Computed values

When Ga replacing Sn in alpha-PbO2-type SnO2 (space group Pbcn, no. 60) (1/8 substitution) is calculated with BLYP, the M_tot per cell is 1 μ_B and the maximum local spin moment is 0.259 μ_B. We ran PBE on a neutral Te-on-Bi antisite defect (next to 1 Se and 5 Te) in a sheet of Bi2Sb2SeTe5 (supercell size: 20 atoms) (remark: doubtful) and found that its M_tot per cell is 0.049 μ_B and its maximum local spin moment is 0.012 μ_B.